First-principles data

| Compound | Symmetry | System | Functional | Remark | DOS within ~0.2 eV of EF [states/eV per atom] |
|---|---|---|---|---|---|
| VMo5Sn2 | P-4m2 | - | PBEsol | - | 0.573 |
| HfPdNiAl intermetallic | P6_3mc | - | LDA (VWN) | - | 0.599 |
| Mg2Nb2Sc | I4/mmm | - | optPBE-vdW | doubtful | 0.875 |
| zirconium titanium aluminum arsenide (ZrTi5AlAs2) | Amm2 | cell parameters taken from Hf5ZrAlAs2 | PBEsol | - | 0.536 |